Simulation summary

HSE06 hybrid DFT run on monoclinic HfO₂ (space group #14), vacancy–strontium complex (V_O–Sr_Hf), charge -1, spin 1/2, on the O site with 3 Hf at a mean 2.08 Å, about C1 symmetry, nucleus: O with 4 Hf at 2.17 to 2.28 Å, 2.18 Å from the atom with the most spin finished: principal ¹⁷O hyperfine value (smallest in size) = -17.2 MHz, principal ¹⁷O hyperfine value (middle in size) = -17.6 MHz, principal ¹⁷O hyperfine value (largest in size) = -34.7 MHz, core-polarization part of the isotropic ¹⁷O hyperfine coupling = 3.69 MHz
HSE06 hybrid DFT run on α-quartz SiO₂ (space group #154), magnesium–magnesium complex (Mg_Si–Mg_Si), charge -1, spin 1/2, about C1 symmetry, nucleus: O with 1 O at 1.32 Å and 1 Si at 1.70 Å, 1.32 Å from the atom with the most spin finished: principal ¹⁷O hyperfine value (smallest in size) = 19.4 MHz, principal ¹⁷O hyperfine value (middle in size) = 23.8 MHz, principal ¹⁷O hyperfine value (largest in size) = -128 MHz, core-polarization part of the isotropic ¹⁷O hyperfine coupling = 38.7 MHz
HSE06 hybrid DFT run on β-Ga₂O₃ (space group #12), titanium–silicon complex (Ti_Ga–Si_Ga), charge +1, spin 1/2, on the Ga site with 4 O at a mean 1.84 Å and the Ga site with 6 O at a mean 2.00 Å, about Cs symmetry, nucleus: O with 2 Ga at 1.85 Å and 1 Ti at 1.96 Å, 1.96 Å from the atom with the most spin finished: principal ¹⁷O hyperfine value (smallest in size) = 3.05 MHz, principal ¹⁷O hyperfine value (middle in size) = 4.03 MHz, principal ¹⁷O hyperfine value (largest in size) = 5.15 MHz, core-polarization part of the isotropic ¹⁷O hyperfine coupling = -1.50 MHz
HSE06 hybrid DFT run on baddeleyite (ZrO₂), scandium–nitrogen complex (Sc_Zr–N_O), charge +1, spin 1/2, on the O site with 3 Zr at a mean 2.09 Å, about C1 symmetry, nucleus: O with 3 Zr at 2.06 to 2.13 Å, 2.75 Å from the atom with the most spin finished: principal ¹⁷O hyperfine value (smallest in size) = -3.97 MHz, principal ¹⁷O hyperfine value (middle in size) = -4.04 MHz, principal ¹⁷O hyperfine value (largest in size) = -17.0 MHz, core-polarization part of the isotropic ¹⁷O hyperfine coupling = 3.38 MHz
HSE06 hybrid DFT run on quartz-type GeO₂, substitutional yttrium on the germanium site (Y_Ge), charge +2, spin 3/2, about C1 symmetry, nucleus: O with 1 Ge at 1.79 Å, with the most spin (remark: a lower, rearranged state exists; a state with opposed spins is lower; the ground state is unsure) finished: principal ¹⁷O hyperfine value (smallest in size) = 29.1 MHz, principal ¹⁷O hyperfine value (middle in size) = 33.0 MHz, principal ¹⁷O hyperfine value (largest in size) = -105 MHz, core-polarization part of the isotropic ¹⁷O hyperfine coupling = 41.0 MHz
HSE06 hybrid DFT run on HfZrO₄ (space group #7), nitrogen–aluminum complex (N_O–Al_Hf), polar orthorhombic phase, Hf and Zr in alternate (001) planes, charge -1, spin 1/2, on the O site with 2 Hf and 1 Zr at a mean 2.11 Å, about C1 symmetry, nucleus: O with 1 Hf at 2.02 Å and 2 Zr at 2.02 to 2.12 Å, 2.9 Å from the atom with the most spin (remark: this charge is never the stable one) finished: principal ¹⁷O hyperfine value (smallest in size) = -4.38 MHz, principal ¹⁷O hyperfine value (middle in size) = -4.47 MHz, principal ¹⁷O hyperfine value (largest in size) = -12.6 MHz, core-polarization part of the isotropic ¹⁷O hyperfine coupling = 1.97 MHz
HSE06 hybrid DFT run on α-Al₂O₃ (space group #167), lanthanum–carbon complex (La_Al–C_O), charge +1, spin 1/2, about C1 symmetry, nucleus: O with 4 Al at 1.83 to 1.97 Å, 2.6 Å from the atom with the most spin (remark: this charge is never the stable one) finished: principal ¹⁷O hyperfine value (smallest in size) = -17.1 MHz, principal ¹⁷O hyperfine value (middle in size) = -17.2 MHz, principal ¹⁷O hyperfine value (largest in size) = -38.2 MHz, core-polarization part of the isotropic ¹⁷O hyperfine coupling = 5.30 MHz
HSE06 hybrid DFT run on rocksalt MgO, titanium–boron complex (Ti_Mg–B_Mg), charge +2, spin 1/2, about C1 symmetry, nucleus: O with 5 Mg at 2.09 to 2.16 Å and 1 Ti at 2.10 Å, 2.1 Å from the atom with the most spin finished: principal ¹⁷O hyperfine value (smallest in size) = 4.28 MHz, principal ¹⁷O hyperfine value (middle in size) = 4.71 MHz, principal ¹⁷O hyperfine value (largest in size) = -6.46 MHz, core-polarization part of the isotropic ¹⁷O hyperfine coupling = 1.68 MHz
HSE06 hybrid DFT run on antiferrodistortive SrTiO₃, substitutional zinc on the titanium site (Zn_Ti), charge -1, spin 1/2, about C1 symmetry, nucleus: O with 1 Ti at 1.82 Å, 1 Zn at 2.05 Å and 4 Sr at 2.68 to 2.84 Å, 2.93 Å from the atom with the most spin, mean of 2 alike (remark: this charge is never the stable one; some of the distortion may be the host's own) finished: principal ¹⁷O hyperfine value (smallest in size) = -0.94 MHz, principal ¹⁷O hyperfine value (middle in size) = -0.98 MHz, principal ¹⁷O hyperfine value (largest in size) = -6.57 MHz, core-polarization part of the isotropic ¹⁷O hyperfine coupling = 1.45 MHz
HSE06 hybrid DFT run on rutile (TiO₂), substitutional technetium on the titanium site (Tc_Ti), charge +2, spin 1/2, about C2 symmetry, nucleus: O with 3 Ti at 1.93 to 1.97 Å, 5.45 Å from the atom with the most spin, mean of 4 alike finished: principal ¹⁷O hyperfine value (smallest in size) = -1.57 MHz, principal ¹⁷O hyperfine value (middle in size) = -1.60 MHz, principal ¹⁷O hyperfine value (largest in size) = -1.86 MHz, core-polarization part of the isotropic ¹⁷O hyperfine coupling = -0.03 MHz
HSE06 hybrid DFT run on HfSiO4 (space group I41/amd), F on O's site next to interstitial H, charge -1, spin 1/2, about C1 symmetry, nucleus: O with 1 Si at 1.65 Å and 2 Hf at 2.16 to 2.22 Å, 4.43 Å from the atom with the most spin (remark: this charge is never the stable one) finished: principal ¹⁷O hyperfine value (smallest in size) = -8.89 MHz, principal ¹⁷O hyperfine value (middle in size) = -9.03 MHz, principal ¹⁷O hyperfine value (largest in size) = -10.1 MHz, core-polarization part of the isotropic ¹⁷O hyperfine coupling = -0.11 MHz
HSE06 hybrid DFT run on hexagonal La₂O₃, substitutional vanadium on the lanthanum site, charge 0, spin 1, about C3v symmetry, nucleus: O with 5 La at 2.43 to 2.80 Å, 3.46 Å from the atom with the most spin, mean of 3 alike finished: principal ¹⁷O hyperfine value (smallest in size) = -0.16 MHz, principal ¹⁷O hyperfine value (middle in size) = -0.18 MHz, principal ¹⁷O hyperfine value (largest in size) = -1.11 MHz, core-polarization part of the isotropic ¹⁷O hyperfine coupling = 0.04 MHz